Formula & System & Method & Result \\
\hline
gaseous Nb(NH2)2⁻ & triplet, anion of: diamidoniobium & ωB97X-D3(BJ) & Hirshfeld charge of the niobium atom -0.32 e; charge on each amido ligand (Hirshfeld) -0.34 e; net Hirshfeld spin population at the Nb site 1.99; integrated Hirshfeld spin density on each amido ligand 0.00 \\
gaseous NbO2 & name: niobium dioxide & ωB97X-D3(BJ) & Hirshfeld charge of the niobium atom 0.84 e; partial charge per O atom (Hirshfeld) -0.42 e; net Hirshfeld spin population at the Nb site 1.00; Hirshfeld spin density on each oxygen atom 0.00 \\